Computed values

crystal, space group, case, functional, remark, formation energy [eV]
Pd2Te3, R-3m, "neutral Te vacancy (6-fold site), palladium-rich, 35 atoms/cell", DFT-HSE06, doubtful: it includes the strain energy of another functional's geometry, 0.72
Cd5ZnS6, Pm, "neutral Cd vacancy (site 4 of 5), 24-atom supercell, elemental reference states", DFT (LDA), doubtful: it includes the strain energy of another functional's geometry, 4.21
c-Zr3N4, I-43d, "neutral F interstitial, 28-atom cell, Zr-rich", DFT-r2SCAN, -, 1.01
Pt8PdAl2, P-1, "neutral Al vacancy, 33-atom supercell, elemental reference states", SOGGA, doubtful: it includes the strain energy of another functional's geometry, 3.80